When tetragonal Co₂Fe₃Ni₃ [P4mm] is calculated with r2SCAN, the lowest q = 0 optical phonon frequency ν_opt (minus sign if imaginary) is 57.84 cm⁻¹. We ran PBEsol on Ti2MoC3 [Pnma] and found that its lowest q = 0 optical phonon frequency ν_opt (minus sign if imaginary) is 131.4 cm⁻¹. When monoclinic Ag₃Pt [C2/m] is calculated with PET-MAD-S 1.6 (machine-learned potential), the lowest q = 0 optical phonon frequency ν_opt (minus sign if imaginary) is 65.62 cm⁻¹. When rhombohedral P₂SbSn₄ [R3̄m] is calculated with r2SCAN, the lowest q = 0 optical phonon frequency ν_opt (minus sign if imaginary) is 39.78 cm⁻¹. When trigonal H₆K₂Si is calculated with PBEsol, the lowest q = 0 optical phonon frequency ν_opt (minus sign if imaginary) is 114.1 cm⁻¹. When InSbS [Cm] is calculated with SevenNet-l3i5+D3(BJ) (machine-learned potential), the lowest q = 0 optical phonon frequency ν_opt (minus sign if imaginary) is 35.36 cm⁻¹. When SrAu2Ag2 [I4/mmm] is calculated with SevenNet-l3i5 (machine-learned potential), the lowest q = 0 optical phonon frequency ν_opt (minus sign if imaginary) is 52.03 cm⁻¹. We ran PET-OMat-S (machine-learned potential) on Fe3Ni7 [C2/m] and found that its lowest q = 0 optical phonon frequency ν_opt (minus sign if imaginary) is 121.2 cm⁻¹.